DFT results

[DFT-r2SCAN] AgMnCr4Se8 (silver manganese chromium selenide) (F-43m), absolute temperature 600 K: 50% thermal conductivity accumulation frequency = 33 cm^-1, 90% thermal conductivity accumulation frequency = 96 cm^-1
[DFT-r2SCAN] LuNbO4 (P2/c), at 300 K: 50% thermal conductivity accumulation frequency = 67 cm^-1, 90% thermal conductivity accumulation frequency = 303 cm^-1